First-principles data

transition-state theory on r2SCAN+rVV10 (no better than guessing on published processes) run on bare Ru(0001) versus hydroxylated monoclinic ZrO2(-111), with 4.5 bridging OH per nm², initial uptake of tricarbonyl(1,3-cyclohexadiene)ruthenium with no inhibitor, precursor at 10 Pa (remark: this method missed its lab check on sticking probabilities; first steps on ideal surfaces, not a film's selectivity; the limits are for a further step that takes 1 s or no time; this approach missed its lab check on selectivity; uptake on Ru(0001) may be too high) finished: lower bound on the base-10 logarithm of the uptake rate on Ru(0001) relative to ZrO2 at 150 °C = 7.5, lower bound on the base-10 logarithm of the uptake rate on Ru(0001) relative to ZrO2 at 250 °C = 7.5, lower bound on the base-10 logarithm of the uptake rate on Ru(0001) relative to ZrO2 at 350 °C = 7.4, upper end of the range of log10(rate on Ru(0001) / rate on ZrO2) for uptake at 150 °C = 11.8, upper end of the range of log10(rate on Ru(0001) / rate on ZrO2) for uptake at 250 °C = 10.6, upper end of the range of log10(rate on Ru(0001) / rate on ZrO2) for uptake at 350 °C = 9.8